r2SCAN meta-GGA predicts that the (116) surface of Sr2MgMn2P2O2 in I-4m2 has a workfunction of 3.34 eV.
r2SCAN meta-GGA gives the (2 0 $\bar{1}$) surface plane of Ru$_2$Sm$_2$Ce in #15 a workfunction of 3.08 eV.
r2SCAN meta-GGA gives the (0 1 2) surface plane of BeV$_2$P in #11 a workfunction of 4.59 eV.
r2SCAN meta-GGA predicts that the (2 1 1) surface plane of InAu$_2$Sc in #225 has a workfunction of 4.05 eV.
r2SCAN meta-GGA predicts that the (1 1 0) surface plane of AlIr$_4$Fe$_2$Mg in #99 has a workfunction of 4.83 eV.
r2SCAN meta-GGA predicts that the (0 1 2) surface plane of NiCrGd$_2$Si$_4$ in #59 has a workfunction of 3.03 eV.
r2SCAN meta-GGA predicts that the (1 1 0) surface plane of niobium monoboride (NbB) in #141 has a workfunction of 4.12 eV. Measurements on NbB (Cmcm) find a work function of 3.58 eV (extrapolated to 0 K from linear high-temperature dependence).
r2SCAN meta-GGA predicts that the (1 0 0) surface plane of Ni$_3$YLa$_6$Ca$_2$N$_9$ in #12 has a workfunction of 2.42 eV.
r2SCAN meta-GGA gives the (1 0 $\bar{1}$) surface plane of Co$_2$CrVSi$_2$ in #11 a workfunction of 4.32 eV.
r2SCAN meta-GGA predicts that the (0 0 1) surface plane of FeB-type titanium monosilicide in #62 has a workfunction of 3.95 eV.
r2SCAN meta-GGA gives the (0 1 0) surface plane of Zn$_{11}$Hf$_3$ in #71 a workfunction of 4.25 eV.
r2SCAN meta-GGA predicts that the (1 1 2) surface plane of GaMn$_2$Ge in #139 has a workfunction of 4.39 eV.
r2SCAN meta-GGA predicts that the (2 1 0) surface plane of CuIrNb in #62 has a workfunction of 4.84 eV.
r2SCAN+rVV10 gives the (10$\bar{1}$0) surface plane of Sn$_2$HgAs$_2$ in #164 a workfunction of 4.32 eV.
r2SCAN meta-GGA predicts that the (11$\bar{2}$0) surface plane of NiCo$_5$ in #164 has a workfunction of 4.88 eV.
r2SCAN+rVV10 gives the (11-20) surface of Ca5P3 in P63/mcm a workfunction of 2.95 eV.
r2SCAN meta-GGA predicts that the (1 1 0) surface plane of BeIrRuMn in #99 has a workfunction of 4.81 eV.
r2SCAN meta-GGA gives the (1 1 0) surface plane of Ru$_3$Ge$_7$ in #229 a workfunction of 4.52 eV.
r2SCAN meta-GGA predicts that the (21-30) surface of MnIrGa in P63/mmc has a workfunction of 4.27 eV.
r2SCAN meta-GGA predicts that the (111) surface of Co3Si in Fm-3m has a workfunction of 4.92 eV.
r2SCAN meta-GGA gives the (10-12) surface of FeRu in P63/mmc a workfunction of 4.68 eV.
r2SCAN meta-GGA gives the (0 0 1) surface plane of Ti$_4$BN$_2$ in #63 a workfunction of 3.90 eV.
r2SCAN meta-GGA gives the (0 0 1) surface plane of Co$_9$Si in #74 a workfunction of 4.75 eV.
r2SCAN meta-GGA predicts that the (1 1 1) surface plane of antifluorite Rh$_2$As has a workfunction of 4.69 eV.
r2SCAN meta-GGA gives the (1 1 1) surface plane of IrRhMn in #123 a workfunction of 4.53 eV.
GGA-PBEsol predicts that the (11$\bar{2}$6) surface plane of Hf$_3$O in #167 has a workfunction of 3.47 eV.
r2SCAN meta-GGA gives the (11-20) surface of Cr2TeSe in P-6m2 a workfunction of 4.44 eV.
r2SCAN meta-GGA gives the (10$\bar{1}$2) surface plane of Pb$_3$Zr$_6$C$_2$O in #193 a workfunction of 3.45 eV.
r2SCAN meta-GGA predicts that the (1 0 1) surface plane of tetragonal iron hemiboride in #140 has a workfunction of 4.13 eV. As measured, Fe2B (I4/mcm) has a work function of 3.3 eV.
r2SCAN meta-GGA predicts that the (105) surface of Fe6CoRh2 in I4/mmm has a workfunction of 4.31 eV.
r2SCAN meta-GGA predicts that the (110) surface of GdFe5Al4 in Pmmm has a workfunction of 3.99 eV.
r2SCAN meta-GGA gives the (20$\bar{2}$1) surface plane of Nb$_3$ScB$_8$ in #191 a workfunction of 4.31 eV.